Calculated properties

InAs (space group P42/mnm, #136) by HSE06 -> Nv*K* (electrons, HSE06) 0.9, HSE06 conduction-band effective mass in the light-mass direction 0.04 mₑ, HSE06 electron effective mass along the heaviest direction 0.04 mₑ, min[E_CB2(k) − E_CB1(k)] for k near the CBM (HSE06) 1.3 eV, assured n-type complexity factor calculated with the HSE06 hybrid functional 0.9, assured m*_DOS,e (HSE06) 0.04 mₑ